First-principles data

Fe6ZnCa5Te6O36 (P3) | r2SCAN+U (remark: the magnetic order is undecided) | net magnetic moment μ: 0.44 μB per atom
Sc3WRe5 intermetallic (P6_3/mcm) | DFT-r2SCAN | net magnetic moment μ: 0.00 μB per atom
ThRb3SbO6 (R-3c) | DFT-r2SCAN | net magnetic moment μ: 0.00 μB per atom
Na3SeF (Pm-3m) | DFT-HSE06 | net magnetic moment μ: 0.00 μB per atom
Ta6Sc6CsGe3C6Cl6 (P-62m) | DFT-r2SCAN (remark: the magnetic order is undecided) | net magnetic moment μ: 0.05 μB per atom
Na3AgMg4(PO4)4·4H2O (P1) | DFT-HSE06 | net magnetic moment μ: 0.00 μB per atom
PbAs2O6 (P-31m) | DFT-r2SCAN | net magnetic moment μ: 0.00 μB per atom
CaCu3Al2 intermetallic (P6/mmm) | DFT-r2SCAN | net magnetic moment μ: 0.00 μB per atom
Ti3Pt4Sb4 (I-42m) | r2SCAN+rVV10 | net magnetic moment μ: 0.00 μB per atom
CaBiO2Cl (I4mm) | r2SCAN+rVV10 | net magnetic moment μ: 0.00 μB per atom
PdTe5 (palladium telluride) (P2/m) | r2SCAN+rVV10 | net magnetic moment μ: 0.00 μB per atom
Sr2Mn2O4Se (Pnma) | DFT-r2SCAN | net magnetic moment μ: 0.00 μB per atom